{"formula": "clean TiN (100) facet", "case": "reaction NiCp2 → Ni(C5H5)* + C5H5* (NiCp2 = bis(cyclopentadienyl)nickel) at a full inhibitor layer of butanethiol (bound by BuSH → C4H9S* + ½ H2; 5.6 per nm²), less one molecule per cell,, 1.78 nm² cell", "xc": "optB88-vdW//r²SCAN+rVV10", "remark": "not checked against measurements; from a constrained structure, not a true saddle; the inhibitors move aside, over an unknown barrier; the reference layer relaxed to a lower form", "ΔE‡ relative to the separated reactants [eV]": 3.61, "activation barrier from the adsorbed state [eV]": 4.26, "TS energy on the inhibited surface relative to that on the uninhibited surface, each at its best site [eV]": 5.34}
{"formula": "clean W(110)", "case": "bis(acetylacetonato)dioxomolybdenum adsorbed on a full inhibitor layer of (dimethylamino)trimethylsilane (bound by SiMe3(NMe2) → SiC5H14N* + ½ H2; 2.0 per nm²), 1.48 nm² cell", "xc": "transition-state theory on optB88-vdW//r²SCAN+rVV10", "remark": "not checked against measurements; the inhibitors move aside, over an unknown barrier; with estimated vibrations", "Arrhenius desorption activation energy of the intact molecule at 250 °C [eV]": 2.63, "log10 k_des (k_des in s⁻¹) for desorption of the intact molecule at 150 °C": -8.5, "log10 k_des (k_des in s⁻¹) for desorption of the intact molecule at 250 °C": -2.5, "log10 k_des (k_des in s⁻¹) for desorption of the intact molecule at 350 °C": 1.6}
{"formula": "wurtzite CoO(0001) with 5.7 bridging OH per nm² (a model of cobalt's native oxide), carrying the product of MoOF4 → MoOF3* + F*", "case": "reaction MoOF3* + H2 → MoHF3(OH)*, 1.40 nm² cell, gas at 10 Pa", "xc": "transition-state theory on optB88-vdW//r²SCAN+rVV10", "remark": "not checked against measurements; the precursor's own reaction is doubtful; the product can fall back, so it assumes a further step that takes 1 s; this method nearly closes the oxide's gap; with estimated vibrations", "log10 of the net rate per site in s⁻¹ at 150 °C, ignoring competing reactions": -21.6, "log10 of the net rate per site in s⁻¹ at 250 °C, ignoring competing reactions": -19.5, "log10 of the net rate per site in s⁻¹ at 350 °C, ignoring competing reactions": -18.1, "log10 of the net rate per site in s⁻¹ at 450 °C, ignoring competing reactions": -17.1}
{"formula": "bare noncrystalline Al2O3", "case": "reaction [C6H6N]* + HfCl4 → Cl* + [C6H6N]HfCl3 at a full inhibitor layer of aniline (bound by aniline → C6H6N* + H*; 2.7 per nm²), 1.11 nm² cell", "xc": "ωB97M-V//r²SCAN+rVV10", "remark": "not checked against measurements; one patch of a glass that a learned potential made", "overall energy change of reaction from isolated reactants to isolated products [eV]": 0.37}
{"formula": "clean Cu(111)", "case": "(ethylcyclopentadienyl)(pyrrolyl)ruthenium adsorbed on a full inhibitor layer of aniline (bound by aniline → C6H6N* + ½ H2; 5.4 per nm²), 1.48 nm² cell", "xc": "transition-state theory on optB88-vdW//r²SCAN+rVV10", "remark": "not checked against measurements; with estimated vibrations", "log10 k_des (k_des in s⁻¹) for desorption of the intact molecule at 150 °C": 11.3, "log10 k_des (k_des in s⁻¹) for desorption of the intact molecule at 250 °C": 12.6}
{"formula": "bare Pt(111)", "case": "tetrakis(dimethylamido)hafnium adsorbed on a full inhibitor layer of acetic acid (bound by AcOH → C2H3O2* + ½ H2; 7.2 per nm²), less one molecule per cell,, 1.67 nm² cell", "xc": "r²SCAN+rVV10", "remark": "the inhibitors move aside, over an unknown barrier", "closest Hf···C contact, Hf of the molecule to C of an inhibitor [Å]": 2.63, "closest Hf···O contact, Hf of the molecule to O of an inhibitor [Å]": 2.22, "vertical distance of the precursor's Hf above the undisturbed layer's highest heavy atom [Å]": 2.9, "total Bader charge of the adsorbed molecule [e]": 0.68}
{"formula": "amorphous HfO2 surface bearing 6.7 OH groups per nm²", "case": "trimethylgallium adsorbed on a full inhibitor layer of butanethiol (bound by BuSH + OH* → C4H9S* + H2O; 3.3 per nm²), less one molecule per cell,, 1.19 nm² cell", "xc": "optB88-vdW//r²SCAN+rVV10", "remark": "not checked against measurements; one patch of a glass that a learned potential made", "E_ads of the molecule (negative = bound) [eV]": -1.02}
{"formula": "clean Ru(0001)", "case": "reaction HfCp2Me2 → C12H15Hf* + H* (by C-H scission; HfCp2Me2 = bis(cyclopentadienyl)dimethylhafnium) at a full inhibitor layer of trimethoxy(propyl)silane (bound by Si(nPr)(OMe)3 → SiC6H15O3* + ½ H2; 1.9 per nm²), 1.57 nm² cell, gas at 10 Pa", "xc": "transition-state theory on r²SCAN+rVV10", "remark": "not checked against measurements; an unconfirmed saddle; the inhibitors move aside, over an unknown barrier; with estimated vibrations", "Arrhenius activation energy of the reaction from the adsorbed state at 250 °C [eV]": 0.81, "log10 of the first-order pre-exponential factor for reaction of the adsorbed species in s⁻¹ at 250 °C": 10.6, "log10 of the first-order rate constant for reaction of the adsorbed species, in s⁻¹, at 250 °C": 2.8, "log10(k_−1/s⁻¹) for the reverse step at 250 °C": 4.7, "lg of the reactive collision probability at the surface at 250 °C": -9.5}